According to r2SCAN+rVV10, the (311) surface of LaYO2(CN2) (P21/c) has a CBM depth below vacuum (semi-local functional) of 1.68 eV and a semilocal ionization energy of 5.29 eV.

According to r2SCAN, Mo5Ga (10-10) (P-3m1) has a surface formation energy of 2.7 J m-2.